Within M05, a Tl atom occupying an In lattice site (site 2 of 3) in In3Ga2Al3P8 (space group Cm) (1 of 6 replaced) is found to have a computed largest energy gap near the Fermi level of 2.899 eV and a computed E_LUMO − E_HOMO of 2.899 eV.
ZnCd5S5Se (space group P2) was studied in DFT-HSE06, where its D_calc equals 4.796 g cm⁻³, its average nearest-neighbor distance equals 2.482 angstrom, its a equals 5.849 angstrom, its lattice parameter b equals 5.849 angstrom, its cell length c equals 9.245 angstrom and its ∠(a, c) of the conventional cell equals 108.4 °.
A 2D slab of Mn2NiO8 was studied in DFT-HSE06, where its VBM depth below vacuum equals 9.4 eV.
A film, in (110) orientation, of CoPt2Cu (ca. 8 Å thick) was studied in DFT-r2SCAN, where its net spin moment equals 0.7 μ_B/atom.
Within DFT-r2SCAN, the (100) face of CaCoPdGe2 (space group I-4m2) (6.1 Å slab) (remark: doubtful: it includes the strain energy of another functional's geometry) is found to have a γ_surf of 1.3 J/m².
Ti2NbZn (space group P4/mmm) was studied in DFT-r2SCAN, where its DOS near EF (about ±0.4 eV) equals 0.961 states/eV per atom.
Ba6MgPbO2 (space group Fm-3m) was studied in DFT-HSE06, where its polycrystalline shear wave velocity equals 1.464 km/s and its Debye temperature from elastic constants equals 151.1 K.
Within DFT-r2SCAN, the (110) face of ZrAuZn2 (space group F-43m) (4.5 Å slab) is found to have a DOS near EF (about ±0.2 eV) of 0.678 states/eV per atom.
An Y atom occupying a Zr lattice site in ZrMoAl6 (space group P4/mmm) (1 of 4 replaced) was studied in DFT-r2SCAN, where its a equals 3.873 angstrom, its cell length c equals 8.669 angstrom, its average of the 12 shortest interatomic distances from the doping site equals 2.916 angstrom and its volume change per atom equals 1.503 %.
Within DFT-r2SCAN, a S atom occupying a Cl lattice site (site 2 of 4) in AgCl (space group R3m) (1 of 16 replaced) (remark: doubtful: the moment doesn't fit the electron count, so bands are partly filled on this k-mesh) is found to have a net spin magnetization integrated over the cell of 0.778 Bohr magnetons and a largest single-site spin moment (m_max) of 0.234 Bohr magnetons.
Within r2SCAN+D3(BJ)-ATM, the (100) face of BaCaCdSb2 (space group Cmc2_1) (9.4 Å slab) is found to have a VBM depth below vacuum of 3.9 eV.
Within DFT (LDA), a neutral Te-on-Sb antisite in a sheet of SnBiSbTe4 (28-atom supercell) (remark: doubtful) is found to have a work function Φ of 4.9 eV.
BaSr2AlO (space group P4/mmm) was studied in MACE-MPA-0 (machine-learned potential), where its volume per atom equals 30 A^3/atom.
SbAt3 (space group R-3) was studied in r2SCAN+D3(BJ), where its average electron effective mass equals 0.36 m₀.
La4Se3S (space group Pm-3m) was studied in PET-OMat-S (machine-learned potential), where its E_f equals -2.0 eV/atom.
Within DFT-HSE06, the (110) face of NbO-type WN (12.5 Å slab) (remark: doubtful: it includes the strain energy of another functional's geometry) is found to have a γ_surf of 3.7 J/m².
Within DFT-PBEsol, a neutral Pt vacancy in Mn2FePt2Ni7 (space group Cmmm) (24-atom cell, from the pure elements) is found to have a formation energy of 2.6 eV.
The (100) face of YCo2Ge2 (space group I4/mmm) (3.9 Å slab) was studied in DFT-r2SCAN, where its γ_surf equals 1.8 J/m².
The (100) face of V5Mo (space group Cmmm) (4.2 Å slab) was studied in DFT-r2SCAN, where its work function Φ equals 4.6 eV.
Within HSE12, the (11-20) face of SrCa2Zn2Ga2 (space group R-3m) (6.7 Å slab) is found to have a DOS near EF (about ±0.2 eV) of 0.574 states/eV per atom.
A Rb atom occupying a Na lattice site in NaLiZnTe2 (space group P3m1) (1 of 9 replaced) was studied in ωB97X, where its computed largest energy gap near the Fermi level equals 6.014 eV and its computed E_LUMO − E_HOMO equals 6.014 eV.
The (11-20) face of GaBNP (space group P3m1) (9.5 Å slab) was studied in DFT-HSE06, where its computed band gap equals 2.0 eV.
A neutral As-on-P antisite (site 1 of 3) in Nb4AsP3 (space group Pc) (32-atom cell) was studied in HSEsol+SOC, where its computed largest energy gap near the Fermi level equals 0.245 eV.
The (110) surface of Ba3Pd2Ge4 (space group C2/m) (15.9 Å film) was studied in DFT-r2SCAN, where its computed band gap equals 0.0 eV.